Computed values

With r²SCAN shifted to the HSE06 gap, we obtain for BaCuF5 in Immm a calculated absorption edge offset above E_g of 1.27 eV, a direct absorption onset at α = 10 μm⁻¹ of 3.79 eV, a direct contribution to the absorption coefficient at 589 nm of 0.00 per μm and an ideal solar cell efficiency for a 0.5 μm thick absorber with direct absorption only of 2.7 %.
With r²SCAN+U shifted to the HSE06 gap, we obtain for monazite LaCrO4 a calculated absorption edge offset above E_g of 0.11 eV, a direct absorption onset at α = 10 μm⁻¹ of 2.51 eV, a direct contribution to the absorption coefficient at 589 nm of 0.00 per μm and an ideal solar cell efficiency for a 0.5 μm thick absorber with direct absorption only of 9.8 %.
Calculations on CsPaN2 in R-3m with r²SCAN shifted to the HSE06 gap with spin–orbit coupling yield a calculated absorption edge offset above E_g of 0.67 eV, a direct absorption onset at α = 10 μm⁻¹ of 3.38 eV, a direct contribution to the absorption coefficient at 589 nm of 0.13 per μm and an ideal solar cell efficiency for a 0.5 μm thick absorber with direct absorption only of 9.9 %.
With r²SCAN shifted to the HSE06 gap, we obtain for Li4Sm3YSe8 in R-3m (remark: 4f levels left out) a calculated absorption edge offset above E_g of 1.03 eV, a direct absorption onset at α = 10 μm⁻¹ of 3.32 eV, a direct contribution to the absorption coefficient at 589 nm of 0.00 per μm and an ideal solar cell efficiency for a 0.5 μm thick absorber with direct absorption only of 2.5 %.
Calculations on CaCeN2 in R-3m with r²SCAN shifted to the HSE06 gap yield a calculated absorption edge offset above E_g of 0.00 eV, a direct absorption onset at α = 10 μm⁻¹ of 2.62 eV, a direct contribution to the absorption coefficient at 589 nm of 0.00 per μm and an ideal solar cell efficiency for a 0.5 μm thick absorber with direct absorption only of 13.1 %.
Calculations on KZnUN3 in P21/m with r²SCAN shifted to the HSE06 gap yield a calculated absorption edge offset above E_g of 0.33 eV, a direct absorption onset at α = 10 μm⁻¹ of 3.12 eV, a direct contribution to the absorption coefficient at 589 nm of 0.00 per μm and an ideal solar cell efficiency for a 0.5 μm thick absorber with direct absorption only of 8.6 %.
Calculations on C9H8ClN9O6 in P-1 with r²SCAN+rVV10 shifted to the HSE06 gap yield a calculated absorption edge offset above E_g of 0.01 eV, a direct absorption onset at α = 10 μm⁻¹ of 2.57 eV, a direct contribution to the absorption coefficient at 589 nm of 0.00 per μm and an ideal solar cell efficiency for a 0.5 μm thick absorber with direct absorption only of 11.5 %.
Calculations on KPuI6 in R-3 with r²SCAN+rVV10 shifted to the HSE06 gap yield a calculated absorption edge offset above E_g of 0.08 eV, a direct absorption onset at α = 10 μm⁻¹ of 0.79 eV, a direct contribution to the absorption coefficient at 589 nm of 12 per μm and an ideal solar cell efficiency for a 0.5 μm thick absorber with direct absorption only of 15.8 %.
Calculations on CdIrF6 in R-3 with r²SCAN shifted to the HSE06 gap yield a calculated absorption edge offset above E_g of 0.03 eV, a direct absorption onset at α = 10 μm⁻¹ of 5.22 eV, a direct contribution to the absorption coefficient at 589 nm of 0.80 per μm and an ideal solar cell efficiency for a 0.5 μm thick absorber with direct absorption only of 9.2 %.
With r²SCAN shifted to the HSE06 gap, we obtain for TbDyAg2S4 in Cmm2 (remark: 4f levels left out) a calculated absorption edge offset above E_g of 0.53 eV, a direct absorption onset at α = 10 μm⁻¹ of 3.32 eV, a direct contribution to the absorption coefficient at 589 nm of 0.00 per μm and an ideal solar cell efficiency for a 0.5 μm thick absorber with direct absorption only of 6.0 %.
With r²SCAN shifted to the HSE06 gap, we obtain for Cs5Au4I in P4/mmm a calculated absorption edge offset above E_g of 0.66 eV, a direct absorption onset at α = 10 μm⁻¹ of 2.54 eV, a direct contribution to the absorption coefficient at 589 nm of 0.00 per μm and an ideal solar cell efficiency for a 0.5 μm thick absorber with direct absorption only of 11.7 %.
Calculations on LiBa4Pu3O12 in C2/m with r²SCAN shifted to the HSE06 gap yield a calculated absorption edge offset above E_g of 0.42 eV, a direct absorption onset at α = 10 μm⁻¹ of 3.26 eV, a direct contribution to the absorption coefficient at 589 nm of 0.00 per μm and an ideal solar cell efficiency for a 0.5 μm thick absorber with direct absorption only of 4.4 %.
Calculations on Dy2CF2 in P-3m1 with r²SCAN shifted to the HSE06 gap (remark: 4f levels left out) yield a calculated absorption edge offset above E_g of 0.18 eV, a direct absorption onset at α = 10 μm⁻¹ of 2.19 eV, a direct contribution to the absorption coefficient at 589 nm of 6.5 per μm and an ideal solar cell efficiency for a 0.5 μm thick absorber with direct absorption only of 19.4 %.
Calculations on Rb2PdWS4 in Fddd with r²SCAN+rVV10 shifted to the HSE06 gap yield a calculated absorption edge offset above E_g of 0.34 eV, a direct absorption onset at α = 10 μm⁻¹ of 2.07 eV, a direct contribution to the absorption coefficient at 589 nm of 13 per μm and an ideal solar cell efficiency for a 0.5 μm thick absorber with direct absorption only of 18.1 %.
With r²SCAN+rVV10 shifted to the HSE06 gap, we obtain for CaYAuTe3 in Pnma a calculated absorption edge offset above E_g of 0.08 eV, a direct absorption onset at α = 10 μm⁻¹ of 2.33 eV, a direct contribution to the absorption coefficient at 589 nm of 6.4 per μm and an ideal solar cell efficiency for a 0.5 μm thick absorber with direct absorption only of 26.1 %.
Calculations on BaAu2Se2 in I41/amd with r²SCAN+rVV10 shifted to the HSE06 gap yield a calculated absorption edge offset above E_g of 0.05 eV, a direct absorption onset at α = 10 μm⁻¹ of 3.32 eV, a direct contribution to the absorption coefficient at 589 nm of 0.00 per μm and an ideal solar cell efficiency for a 0.5 μm thick absorber with direct absorption only of 15.3 %.